Simulation summary

formula & system & method & remark & net Bader charge of the reacting Hf atom at the TS [e] & net Bader charge of the reacting O atom at the TS [e] & net Bader charge of the reacting N atom at the TS [e] & net Bader charge of the reacting H atom at the TS [e] \\
\hline
hydroxylated monoclinic HfO2(-111) surface with 2.3 terminal and 2.3 bridging OH groups per nm² & reaction aniline → NHPh* + H* (by N-H scission), A = 1.31 nm² per cell & r2SCAN+rVV10 & the reference surface relaxed to a lower form; the surface rearranged as it relaxed & 2.72 & -1.24 & -1.30 & 0.60 \\